DFT-LDA gives the (100) facet of CaFe2PAs in No. 107 (3.9-Å-thick slab) (remark: doubtful) an electron affinity (EA) of 4.88 eV.